Computed values

* purple plague (AuAl2) (No. 225), bound Cl–vacancy pair, with the vacancy on the Au site,, Cl next to 8 Al: RPBE on rescaled r²SCAN geometries (remark: not checked against measurements) Eb of interstitial Cl to the vacancy (no ZPE, Eb > 0 for attraction) 2.33 eV